With DFT-r2SCAN, we obtain for Pt5Zn2Al (Pbam) a Vzz(Zn) of 1.70 ×10²¹ V/m², an asymmetry parameter of the electric field gradient at Zn of 0.08, a magnitude of the Zn quadrupole coupling constant of 5.02 MHz, a highest Zn NQR frequency of 1.50 MHz, a Vzz(Al) of 1.98 ×10²¹ V/m² and an asymmetry parameter of the electric field gradient at Al of 0.44.
Calculations on triclinic La3Y2In (No. 2) with DFT-r2SCAN yield a Vzz(In) of -4.53 ×10²¹ V/m², an asymmetry parameter of the electric field gradient at In of 0.77, a magnitude of the In quadrupole coupling constant of 84.5 MHz and a highest In NQR frequency of 13.4 MHz.
Calculations on tetragonal Ti4VGa3 (No. 140) with DFT-r2SCAN yield a Vzz(Ti) of -0.82 ×10²¹ V/m², an asymmetry parameter of the electric field gradient at Ti of 0.27, a magnitude of the Ti quadrupole coupling constant of 4.89 MHz, a highest Ti NQR frequency of 1.04 MHz, a Vzz(V) of -3.70 ×10²¹ V/m² and an asymmetry parameter of the electric field gradient at V of 0.00.
Calculations on MgV5O12 (P1) with r2SCAN+U yield a Vzz(Mg) of 1.05 ×10²¹ V/m², an asymmetry parameter of the electric field gradient at Mg of 0.94, a magnitude of the Mg quadrupole coupling constant of 5.05 MHz and a highest Mg NQR frequency of 1.35 MHz.
Calculations on tetragonal NiCuZn6 (No. 139) with DFT-r2SCAN yield a Vzz(Ni) of 1.24 ×10²¹ V/m², an asymmetry parameter of the electric field gradient at Ni of 0.00, a magnitude of the Ni quadrupole coupling constant of 4.86 MHz, a highest Ni NQR frequency of 2.43 MHz, a Vzz(Cu) of 2.39 ×10²¹ V/m² and an asymmetry parameter of the electric field gradient at Cu of 0.00.
Calculations on tetragonal ScHfWO6 (No. 102) with r2SCAN+U yield a Vzz(Sc) of 3.31 ×10²¹ V/m², an asymmetry parameter of the electric field gradient at Sc of 0.74, a magnitude of the Sc quadrupole coupling constant of 17.6 MHz, a highest Sc NQR frequency of 3.55 MHz, a Vzz(Hf) of 21.0 ×10²¹ V/m² and an asymmetry parameter of the electric field gradient at Hf of 0.34.
Calculations on monoclinic Fe2Pd8As (No. 12) with DFT-r2SCAN yield a Vzz(Fe) of -2.02 ×10²¹ V/m², an asymmetry parameter of the electric field gradient at Fe of 0.07, a Vzz(As) of -6.53 ×10²¹ V/m², an asymmetry parameter of the electric field gradient at As of 0.73, a magnitude of the As quadrupole coupling constant of 49.1 MHz and a highest As NQR frequency of 26.6 MHz.
Calculations on Ba6PdPtIn (P312) with DFT-r2SCAN yield a Vzz(Ba) of 8.24 ×10²¹ V/m², an asymmetry parameter of the electric field gradient at Ba of 0.78, a magnitude of the Ba quadrupole coupling constant of 47.0 MHz, a highest Ba NQR frequency of 25.8 MHz, a Vzz(Pd) of -0.82 ×10²¹ V/m² and an asymmetry parameter of the electric field gradient at Pd of 0.00.
Calculations on orthorhombic MgPd2Si2 (No. 69) with DFT-r2SCAN yield a Vzz(Mg) of 0.36 ×10²¹ V/m², an asymmetry parameter of the electric field gradient at Mg of 0.88, a magnitude of the Mg quadrupole coupling constant of 1.71 MHz, a highest Mg NQR frequency of 0.461 MHz, a Vzz(Pd) of -3.09 ×10²¹ V/m² and an asymmetry parameter of the electric field gradient at Pd of 0.01.
Calculations on monoclinic C7H6INO4S (No. 14) with r2SCAN+rVV10 yield a Vzz(N) of -8.49 ×10²¹ V/m², an asymmetry parameter of the electric field gradient at N of 0.28, a magnitude of the N quadrupole coupling constant of 4.20 MHz, a highest N NQR frequency of 3.45 MHz, a Vzz(S) of 4.70 ×10²¹ V/m² and an asymmetry parameter of the electric field gradient at S of 0.38.
Calculations on Zr3Rh2In3 (P-62m) with DFT-r2SCAN yield a Vzz(In) of -10.2 ×10²¹ V/m², an asymmetry parameter of the electric field gradient at In of 0.58, a magnitude of the In quadrupole coupling constant of 191 MHz and a highest In NQR frequency of 31.0 MHz.
With r2SCAN+U, we obtain for monoclinic BaSrCrO4 (No. 11) a Vzz(Ba) of -7.87 ×10²¹ V/m², an asymmetry parameter of the electric field gradient at Ba of 0.38, a magnitude of the Ba quadrupole coupling constant of 44.9 MHz, a highest Ba NQR frequency of 23.0 MHz, a Vzz(Sr) of -6.28 ×10²¹ V/m² and an asymmetry parameter of the electric field gradient at Sr of 0.45.
With r2SCAN+rVV10, we obtain for orthorhombic AgInTeSe (No. 24) a Vzz(Ag) of -2.29 ×10²¹ V/m², an asymmetry parameter of the electric field gradient at Ag of 0.56, a Vzz(In) of -1.26 ×10²¹ V/m², an asymmetry parameter of the electric field gradient at In of 0.87, a magnitude of the In quadrupole coupling constant of 23.5 MHz and a highest In NQR frequency of 3.67 MHz.
With r2SCAN+U, we obtain for tetragonal Na2CaCoO4 (No. 82) a Vzz(Ca) of 1.09 ×10²¹ V/m², an asymmetry parameter of the electric field gradient at Ca of 0.01, a magnitude of the Ca quadrupole coupling constant of 1.08 MHz, a highest Ca NQR frequency of 0.231 MHz, a Vzz(Co) of -5.16 ×10²¹ V/m² and an asymmetry parameter of the electric field gradient at Co of 0.00.
With DFT-r2SCAN, we obtain for rhombohedral V2ZnC (No. 160) a Vzz(Zn) of -6.61 ×10²¹ V/m², an asymmetry parameter of the electric field gradient at Zn of 0.00, a magnitude of the Zn quadrupole coupling constant of 19.5 MHz, a highest Zn NQR frequency of 5.85 MHz, a Vzz(C) of 0.32 ×10²¹ V/m² and an asymmetry parameter of the electric field gradient at C of 0.00.
With DFT-r2SCAN, we obtain for monoclinic Zr2CuGa3 (No. 8) a Vzz(Cu) of 1.66 ×10²¹ V/m², an asymmetry parameter of the electric field gradient at Cu of 0.27, a magnitude of the Cu quadrupole coupling constant of 8.82 MHz and a highest Cu NQR frequency of 4.46 MHz.